stannite Cu2MnSnS4 (I-42m) by DFT-r2SCAN -> calculated VBM–CBM gap 0.42 eV; vs experiment: band gap = 1.59 eV (stannite, direct)
Ru₂FeSr₃O₉ (P4/mmm, no. 123) by DFT-r2SCAN -> calculated VBM–CBM gap 0.00 eV
Zn3AsI3 (Pm) by r2SCAN+rVV10 -> calculated VBM–CBM gap 2.02 eV
Ti₂SrRaO₆ (Cmc2₁, no. 36) by DFT-r2SCAN -> calculated VBM–CBM gap 2.56 eV